Calculated properties

| formula | symmetry | case | measured | functional | remark | γ_surf [J/m²] |
|---|---|---|---|---|---|---|
| chalcopyrite AgGaSe2 | - | (110) surface, 6.3 Å film | - | SevenNet-l3i5 (machine-learned potential) | - | 0.29 |
| SeTi | Pnma, no. 62 | (001) surface, 9.4 Å film | - | PBE | - | 1.04 |
| Pd | Fm-3m, no. 225 | (001) surface, 11.7 Å film | Pd (fcc, Fm-3m): mean surface energy = 2.1 J/m² | SevenNet-0 (machine-learned potential) | - | 1.24 |
| CoMoGe2 | P21 | (100) surface, 14.5 Å film | - | PET-OMat-S (machine-learned potential) | - | 1.59 |
| HfN3Zr2 | I4/mmm, no. 139 | (110) surface, 4.6 Å film | - | LDA | doubtful: it includes the strain energy of another functional's geometry | 1.99 |
| ScInGaN3 | P3m1 | (11-20) surface, 7.9 Å film | - | r²SCAN | doubtful: it includes the strain energy of another functional's geometry | 2.16 |
| wurtzite InN | P6_3mc, no. 186 | (11-20) surface, 5.3 Å film | - | PBEsol | - | 1.49 |
| Zr2TaC2N | I4/mmm | (001) surface, 13.7 Å film | - | PBEsol | - | 1.86 |
| Si2Zr | Cmcm, no. 63 | (001) surface, 7.3 Å film | - | r²SCAN | doubtful: it includes the strain energy of another functional's geometry | 1.57 |
| Cd3S2Se3TeZn3 | P31m, no. 157 | (10-10) surface, 18.9 Å film | - | r²SCAN | - | 0.35 |
| CrLiSSe | R3m, no. 160 | (11-20) surface, 3.6 Å film | - | r²SCAN | doubtful: it includes the strain energy of another functional's geometry | 0.68 |
| CaMg2 | P63/mmc | (10-10) surface, 5.4 Å film | - | PBE | doubtful: it includes the strain energy of another functional's geometry | 0.64 |
| C2SiW | P6_3mc, no. 186 | (11-20) surface, 4.6 Å film | - | r2SCAN+SOC | doubtful: it includes the strain energy of another functional's geometry | 1.97 |
| AsGaInN | P3m1, no. 156 | (11-20) surface, 3.7 Å film | - | PET-MAD-S 1.6 (machine-learned potential) | - | -0.08 |
| Al2MgSi2 | P-3m1, no. 164 | (11-20) surface, 6.1 Å film | - | LDA | doubtful: it includes the strain energy of another functional's geometry | 1.08 |
| ordered W0.5Mo0.5Si2 | C2/m, no. 12 | (100) surface, 11.7 Å film | - | PBE | doubtful: it includes the strain energy of another functional's geometry | 2.55 |
| Al2Li3 | R-3m, no. 166 | (0001) surface, 4.7 Å film | - | LDA | doubtful: it includes the strain energy of another functional's geometry | 0.96 |
| ordered Sc0.5Al0.5N | P3m1, no. 156 | (11-20) surface, 8.3 Å film | - | MACE-MPA-0 (machine-learned potential) | - | 1.40 |
| Heusler Au2InSc | - | (110) surface, 9.5 Å film | - | PET-MAD-S 1.6 (machine-learned potential) | - | 1.03 |
| LiCuS | P63/mmc | (11-20) surface, 7.8 Å film | - | revPBE+D3(BJ) | doubtful: it includes the strain energy of another functional's geometry | 0.96 |
| AlAsGa2Sb2 | P3m1, no. 156 | (11-20) surface, 6.4 Å film | - | LDA | doubtful: it includes the strain energy of another functional's geometry | 0.70 |
| CsCl-type CuY | - | (110) surface, 9.8 Å film | - | MACE-MPA-0 (machine-learned potential) | - | 0.94 |
| As2MgSn | R3m, no. 160 | (11-20) surface, 6.4 Å film | - | PBE | - | 0.51 |
| Ca2IP | R-3m, no. 166 | (11-20) surface, 17.2 Å film | - | PET-MAD-S 1.6 (machine-learned potential) | - | 0.79 |
| AgAl2Cu | R3m, no. 160 | (11-20) surface, 7.2 Å film | - | EAM (force field) | - | 1.22 |
| KNaTe | Pnma, no. 62 | (001) surface, 4.7 Å film | - | BLYP | - | 0.20 |
| AuCu3-type LaPd3 | - | (111) surface, 12.2 Å film | - | LDA | doubtful: it includes the strain energy of another functional's geometry | 1.45 |
| Mg3Sn | Pm-3m, no. 221 | (111) surface, 7.7 Å film | - | PBEsol | - | 0.62 |
| AsGa2N | P3m1, no. 156 | (11-20) surface, 7.1 Å film | - | PBEsol | - | 0.13 |
| NiSi | Pmmn, no. 59 | (010) surface, 4.9 Å film | - | PBEsol | - | 1.95 |
| AsGa3Sb2 | P3m1, no. 156 | (11-20) surface, 6.4 Å film | - | PBE | - | 0.48 |
| B1 OZn | - | (110) surface, 7.7 Å film | - | MACE-MPA-0 (machine-learned potential) | - | 1.44 |